When the reaction NCO(g) + e⁻ → CN⁻(g) + O(g) (parent molecule: the neutral radical of the isocyanato ligand) is calculated with r²SCAN-D4//ωB97X-D3(BJ) (remark: not checked against measurements), the thermochemical threshold energy at 0 K is 2.44 eV.